Computed values

Within HSE12, Cu4Si (space group I4/m) (+1% uniaxial strain along [110]) is found to have an atomic volume of 12 Å3/atom.